Calculated properties

r2SCAN meta-GGA gives kesterite Ag$_{2}$ZnSnTe$_{4}$ (+2.25% biaxial strain in the (001) plane) (remark: without LO-TO splitting) a top zone-centre optical mode of 175 cm^-1. r2SCAN meta-GGA gives ZrNbRu (space group I4mm) a lowest q = 0 optical phonon frequency ν$_{opt}$ (minus sign if imaginary) of 151.3 cm^-1. r2SCAN meta-GGA gives In3Al2P3As2 (space group Imm2) a calculated energy band gap of 1.27 eV. GGA-PBEsol gives A15 Ta3Au (space group Pm-3n) (+0.5% biaxial strain in the (001) plane) a near-Fermi-level density of states (DOS, window half-width ≈ 0.2 eV) of 1.474 states/eV per atom, a strain energy of 1.202 meV atom⁻¹ and a mean in-plane normal stress in the tension-positive convention of 2.256 GPa. HSE06 hybrid DFT gives thallium potassium indium chloride (TlK$_{2}$InCl$_{4}$) (space group P2/m) a ⟨d⟩ from the Tl site to its 6 NNs of 3.255 angstrom. AM05 gives ordered Sn$_{0.5}$Ge$_{0.25}$Si$_{0.25}$ (space group Pmm2) (+1.5% biaxial strain in the (001) plane) a mean atomic volume of 28.4 A^3/atom. GGA-PBEsol predicts that FrAgCu2TeSe (space group Cm) (1 + 1 superlattice) has an electron effective mass m* of 0.43 mₑ. MN15 predicts that InGaBP$_{3}$ (space group P3m1) (+1% biaxial strain in the (0001) plane) has a calculated energy band gap of 2.45 eV. r2SCAN meta-GGA predicts that ordered ScSe$_{0.5}$Te$_{0.5}$ (space group R3m) has a phonon-limited in-plane resistivity ρ$_{ab}$ at room temperature of 70.51 uOhm cm, a c-axis ρ$_{e}$-ph at room temperature of 116.5 uOhm cm, an electron-phonon interaction constant lambda of 0.412 and an electron mean free path at room temperature of 3.360 nm. AM05 gives Mg4ZnSe5 (space group R-3m) a m$_{h}$* (harmonic average over directions) of 0.579 mₑ. HSE06 hybrid DFT predicts that 15R-SiC has a calculated direct gap E$_{g}$,dir of 4.276 eV. In experiments on SiC (3C, F-43m), the smallest direct gap is 6.0 eV (298 K). r2SCAN meta-GGA predicts that the Sc-Ni-Pd compound Sc$_{2}$NiPd (space group P4/mmm) has a formation enthalpy of -0.71 eV per atom.